Calculated properties

ωB97X-D3(BJ) run on gaseous WCl5(SH), name: pentachloro(sulfanyl)tungsten finished: maximum Cl–W–S valence angle = 172 °